Q: What does r2SCAN+rVV10 give for Tl2IF in Pnma?
A: The fluorine 2p occupation number per atom is 5.6 and the barycentre of the filled part of the F 2p band referenced to the valence band edge Ev is -3.32 eV.

Task: estimate the DFT (r2SCAN) result for CsRb2Np3O12 in R-3m.
Answer: electron band mass 47.00 m_e

Task: estimate the r2SCAN+rVV10 result for Ca5Sb3O in I4/mcm.
Answer: spectral position of the reflectivity minimum 540 nm and reflectivity at the dip 24 %

Q: What does r2SCAN+U give for Li2SrPuBr8 in P-1?
A: The cell volume per atom is 33.6 Å³/atom.

Q: What does r2SCAN+rVV10 give for C7H15NO5 in P21?
A: The mean Bader atomic volume of carbon is 6.8 Å3, the mean Bader atomic volume of hydrogen is 4.2 Å3, the mean Bader atomic volume of oxygen is 16.1 Å3 and the mean Bader atomic volume of nitrogen is 10.3 Å3.

Task: estimate the DFT (r2SCAN) result for cubic double perovskite strontium zinc tungstate.
Answer: C11 235 GPa, C12 113 GPa and C44 83.1 GPa

Task: estimate the r2SCAN+rVV10 result for the Sr-Sn-Bi compound Sr2Sn2Bi in Cmmm.
Answer: tin 5s occupation number per atom 1.5, occupied Sn 5s band center relative to the Fermi level -7.47 eV, tin 5p occupation number per atom 3.2, occupied Sn 5p band center relative to the Fermi level -2.45 eV, bismuth 6s occupation number per atom 1.9 and occupied Bi 6s band center relative to the Fermi level -10.71 eV

Q: What does DFT (r2SCAN) give for the Pd-Cd-In compound Pd3Cd2In2 in R-3m?
A: The Vzz(Cd) is -7.48 ×10²¹ V/m², the (Vxx − Vyy)/Vzz at the Cd site is 0.00, the Vzz(In) is 11.9 ×10²¹ V/m², the (Vxx − Vyy)/Vzz at the In site is 0.00, the size of the In NMR quadrupolar coupling CQ is 222 MHz and the highest pure quadrupole resonance frequency of indium is 37.0 MHz.